DFT results

α-cristobalite SiO2(101) with 4.9 single silanols per nm², band of the bend of OH bonded to Si (mixed with the rock of CH3 bonded to N; the higher in wavenumber of 2 such; one mode per cell) at the reacting site after the step O-HfCl3* + MeNH2 → O-HfCl2(NHMe)* + HCl (earlier: HfCl4 binds at O-H and loses Cl as HCl), 1.6 nm² cell | r2SCAN+rVV10 (remark: not checked against measurements; the product may have lower forms) | integrated IR absorption intensity per cell, polarised along the surface normal: 12 km/mol